| Formula | Space group | System | Functional | Lowest q = 0 optical phonon frequency ν_opt (minus sign if imaginary) [cm⁻¹] |
|---|---|---|---|---|
| Sn2SiS2Se4 | P3m1, No. 156 | under an applied pressure of 1 GPa | r2SCAN+D3(BJ) | 22.69 |